Simulation summary

compound & symmetry & functional & volume [Å³ per atom] \\
\hline
cubic BaSrAuP & F$\bar{4}$3m & DFT-r2SCAN & 28.6 \\